Compound, Symmetry, Method, net magnetization [μB/atom], measured
L21 GaMnNi₂, -, vdW-DF-cx, 1.01, saturation moment per atom = 1.04 μB
hexagonal Al₅Co₂, P6₃/mmc, rev-vdW-DF2, 0.00, -